compound; space group; case; method; remark; result
ZrNi4Cu3O12; Im-3; -; r²SCAN; -; magnetization M 0.2 μB/atom
Al11O15N(0 0 1) surface; P1; -; r²SCAN; -; E_surf 1.6 J/m2
ZrCa6O8; Fm-3m; -; the RPA on formation and cohesion (on r²SCAN's orbitals); from hcp Zr; E_f (RPA) -3.33 eV atom⁻¹
Zn2MgSe3; Cc; -; r²SCAN+rVV10; -; incompressibility 61 GPa
Ba2V3O9H; P21/m; -; r²SCAN+U; -; "calculated density 4.63 g/cm^3; formation energy with respect to competing phases -30 meV atom⁻¹"
half-Heusler HfIrBi; F-43m; -; G0W0@HSE06 with spin-orbit coupling; -; "E_inv (G0W0, negative for inverted bands) 0.03 eV; classification margin from one-shot GW 0.03 eV"
ZnAl4As4Se; Pmn21; -; r²SCAN; -; "elastic shear modulus 41 GPa; elastic modulus 105 GPa"
Mg2SrO3; Immm; -; r²SCAN; -; average volume per atom 12 Å³/atom
Pt2Te3; R-3m; -; HSE06; -; calculated band gap 0.0 eV
ZrSe3; P21/m; -; HSE06, on r²SCAN+rVV10's cells; -; change in the HSE06 energy gap upon 1% in-plane stretching 175 meV
HfNi2Si; P63/mmc; -; r²SCAN; -; heat of formation -0.8 eV atom⁻¹
La8Ge5Se; I-4; (112) surface; r²SCAN; -; E_surf 0.9 J/m2
Na3FeB2O6; P21/c; -; r²SCAN+U; -; "calculated density 3.12 g/cm^3; formation energy with respect to competing phases 22 meV atom⁻¹"
Zn4RbAs3; P4/mmm; -; r²SCAN; -; incompressibility 38 GPa
HfZr3; P6/mmm; -; r²SCAN; -; average volume per atom 23 Å³/atom
half-Heusler SnPdTi; -; -; r²SCAN; -; "calculated density 7.70 g/cm^3; formation energy with respect to competing phases -105 meV atom⁻¹; E_coh 4.63 eV atom⁻¹"